According to HSE06 on r2SCAN geometries, an O atom (bonded to 1 In, 1 Ga and 1 Zn; to 1 In, 1 Ga and 2 Zn without the defect; 2.69 Å from the defect) at an O vacancy (charge +2; the missing O was bonded to 1 In, 1 Ga and 1 Zn; nearest metals Zn at 2.3 Å, Zn at 2.8 Å, Ga at 3.0 Å, Ga at 3.0 Å and In at 3.2 Å) in amorphous InGaZnO4 cooled from the melt at 3 K/ps (remark: such values missed their lab check; a learned potential made the glass) has a nuclear quadrupole coupling constant C_Q of ¹⁷O of 4.73 MHz.